First-principles data

crystal  case  functional  remark  energy of mixing from TiSeTe and WSeTe as such sheets [meV/atom]
Se₃Te₃TiW₂  ultrathin sheet  PBEsol  doubtful: the cell and its end members may not have kept one structure  65.10
Ti2WSe3Te3  sheet  PBE  doubtful: the cell and its end members may not have kept one structure  54.99